First-principles data

harmonic transition-state theory on RPBE//rev-vdW-DF2 predicts that the reaction Ir(CH2CHCHCH2)(Cp)* → Ir(CH2CHCCH2)(Cp)* + H* on Ir(111) precovered with 7.4 O per nm² (1.61 nm² cell) (remark: may be too fast, as any rise to the separated fragments isn't counted; the reactant is unbound in this method, so this means little) has a lg(k$_{fwd}$/s⁻¹) at 200 °C of 7.3, a lg(k$_{fwd}$/s⁻¹) at 300 °C of 8.5 and a lg(k$_{fwd}$/s⁻¹) at 400 °C of 9.3.
harmonic transition-state theory on r2SCAN+rVV10//rev-vdW-DF2 predicts that the reaction O2* → 2 O* on Ru(0001) precovered with 3.1 Me-amd per nm² (1.59 nm² cell, Me-amd: N,N'-dimethylacetamidinate) (remark: the same calculation in rev-vdW-DF2 missed its lab check on clean surfaces' barriers) has a lg(k$_{fwd}$/s⁻¹) at 200 °C of 11.9, a lg(k$_{fwd}$/s⁻¹) at 300 °C of 12.1, a lg(k$_{fwd}$/s⁻¹) at 400 °C of 12.2 and a log10 of the site-normalized backward rate constant in s⁻¹ at unit coverages, 300 °C of -19.9.
harmonic transition-state theory on optB88-vdW//rev-vdW-DF2 gives the decomposition of adsorbed SiOC(CH$_{3}$)(CHC(CH$_{3}$)(O)) to adsorbed acetylacetonate and adsorbed atomic silicon on the (100) surface of rhodium (acac: acetylacetonate) (remark: the same calculation in rev-vdW-DF2 missed its lab check on barriers; the barrier may be too low, as DFT didn't follow the whole path) a lg(k$_{fwd}$/s⁻¹) at 200 °C of 7.3, a lg(k$_{fwd}$/s⁻¹) at 300 °C of 8.3, a lg(k$_{fwd}$/s⁻¹) at 400 °C of 9.0 and a log10 of the site-normalized backward rate constant in s⁻¹ at unit coverages, 300 °C of 7.0.
harmonic transition-state theory on optB88-vdW//rev-vdW-DF2 gives the surface reaction SiH$_{3}$CH$_{3}$_ad → SiH$_{2}$CH$_{3}$_ad + H_ad on Si-terminated MoSi$_{2}$(112) (tetragonal phase) in the presence of 8.1 coadsorbed Cl per nm² (1.24 nm² cell) (remark: the same calculation in rev-vdW-DF2 missed its lab check on clean surfaces' barriers; the surface itself rearranges; the layer has a lower arrangement that the search missed; the layer rearranges into a higher form than its reference, and a lower one may exist; may include a further rebuilding of the surface) a lg(k$_{fwd}$/s⁻¹) at 200 °C of -7.0, a lg(k$_{fwd}$/s⁻¹) at 300 °C of -3.7 and a lg(k$_{fwd}$/s⁻¹) at 400 °C of -1.3.
harmonic transition-state theory on r2SCAN+rVV10//rev-vdW-DF2 gives the reaction HCHO* → HCO* + H* on Mo(110) precovered with 4.5 N(CH3)2 per nm² (1.12 nm² cell) (remark: the same calculation in rev-vdW-DF2 missed its lab check on clean surfaces' barriers; the layer rearranges into a higher form than its reference, and a lower one may exist) a lg(k$_{fwd}$/s⁻¹) at 200 °C of 8.7, a lg(k$_{fwd}$/s⁻¹) at 300 °C of 9.4, a lg(k$_{fwd}$/s⁻¹) at 400 °C of 10.0 and a log10 of the site-normalized backward rate constant in s⁻¹ at unit coverages, 300 °C of 2.4.
harmonic transition-state theory on r2SCAN+rVV10//rev-vdW-DF2 predicts that the reaction Cu(Me-amd)* → Cu* + Me-amd* on Al-terminated θ-CuAl2(001) (Me-amd: N,N'-dimethylacetamidinate) (remark: the same calculation in rev-vdW-DF2 missed its lab check on barriers; the saddle has no imaginary mode on a rigid slab) has a lg(k$_{fwd}$/s⁻¹) at 200 °C of 8.6, a lg(k$_{fwd}$/s⁻¹) at 300 °C of 9.2 and a lg(k$_{fwd}$/s⁻¹) at 400 °C of 9.7.